Computed values

With DFT (PBEsol), we obtain for Zr10CrW in P-1 a Debye characteristic temperature from elastic data of 265.6 K.